Calculated properties

According to PET-OMat-S (machine-learned potential), Li$_{3}$AgLu$_{4}$S$_{8}$ (lithium silver lutetium sulfide) [P$\bar{3}$m1] has a volume of 20.2 Å3/atom.